| crystal | space group | case | theory | remark | result |
|---|---|---|---|---|---|
| VSe3 | Cmcm | at 1 GPa | TPSS | - | density of states within about 0.2 eV of the Fermi energy 0.405 states/eV per atom |
| In2BSbAs2 | Imm2 | - | r2SCAN+rVV10 | - | density of states within about 0.2 eV of the Fermi energy 0.112 states/eV per atom |
| cubic Mo2CrMn | Fm-3m, no. 225 | - | DFT (PBEsol) | - | density of states within about 0.2 eV of the Fermi energy 1.007 states/eV per atom; mean Fermi velocity ⟨vF⟩ 3.222 10⁵ m/s; Voigt–Reuss–Hill shear modulus 106.5 GPa; modulus of elasticity (Hill average) 283.9 GPa; elastic constant C11 449.8 GPa; elastic constant C12 199.7 GPa |
| monoclinic PdNb2S6 | C2/m, no. 12 | under uniaxial strain of -1% in the [010] direction | r2SCAN+rVV10 | - | density of states within about 0.2 eV of the Fermi energy 0.158 states/eV per atom |
| orthorhombic ordered PbGe0.75Sn0.25 | Amm2, no. 38 | under an applied pressure of 1 GPa | OFR2 | - | density of states within about 0.2 eV of the Fermi energy 0.197 states/eV per atom |
| alpha-TiCu4 | - | biaxially strained by +3% in the (001) plane | r2SCAN meta-GGA | - | density of states within about 0.2 eV of the Fermi energy 0.455 states/eV per atom; ΔE vs. the undeformed cell 4.740 meV/atom; avg. in-plane stress (+ = tension) 1.849 GPa |
| cubic Mn6FeAlO2 | Fm-3m, no. 225 | - | LDA+U | - | density of states within about 0.2 eV of the Fermi energy 0.560 states/eV per atom; electron spin polarization in an energy window around EF -18.28 %; max. atomic spin moment ms 3.804 μ_B |
| Os2CoGe | F-43m | - | PBEsol+SOC | - | density of states within about 0.2 eV of the Fermi energy 1.215 states/eV per atom; max. atomic spin moment ms 1.273 μ_B; maximum absolute m_orb over all atomic sites 0.019 μ_B |
| tetragonal BaSr4La4 | I4/mmm, no. 139 | - | PBEsol+D3 | - | density of states within about 0.2 eV of the Fermi energy 1.658 states/eV per atom |
| tetragonal TiFe3Cd2 | P4/mmm, no. 123 | - | r2SCAN-L | doubtful | density of states within about 0.2 eV of the Fermi energy 0.789 states/eV per atom; electron spin polarization in an energy window around EF -43.01 %; max. atomic spin moment ms 2.744 μ_B |
| rhombohedral Rh3Al3Si | R-3m, no. 166 | - | PBEsol+SOC | - | density of states within about 0.2 eV of the Fermi energy 0.525 states/eV per atom |
| Mn4FeIr3 | I4/mmm | - | DFT-LDA | - | density of states within about 0.2 eV of the Fermi energy 0.876 states/eV per atom; electron spin polarization in an energy window around EF 54.20 %; max. atomic spin moment ms 2.813 μ_B; magnetocrystalline anisotropy energy (MAE, easy axis positive) 0.299 meV/atom; MCA energy density (+ easy axis, − easy plane) 3.848 MJ/m³; orbital magnetic moment of the most magnetic element 0.094 μ_B |
| Ce2AgAuSn2 | P3m1 | on the lattice of Ce2AgAuGe2 | r2SCAN meta-GGA | doubtful: the cell isn't fully relaxed | density of states within about 0.2 eV of the Fermi energy 0.544 states/eV per atom; electron spin polarization in an energy window around EF 88.16 %; max. atomic spin moment ms 0.980 μ_B |
| monoclinic Hf2CN | C2/m, no. 12 | under an applied pressure of 3 GPa | DFT (PBEsol) | - | density of states within about 0.2 eV of the Fermi energy 0.222 states/eV per atom |
| cubic ordered Nb3In0.5Ga0.5 | Pm-3, no. 200 | uniaxially strained by +2.4% along [111], zero transverse strain | HSE06 hybrid DFT | doubtful: the cells may differ in a second way, such as a distortion that only some of them made, so their differences needn't come from the stated change | density of states within about 0.2 eV of the Fermi energy 0.873 states/eV per atom |
| CuIn3Sb3 | Fmm2 | - | vdW-DF-cx | - | density of states within about 0.2 eV of the Fermi energy 0.495 states/eV per atom |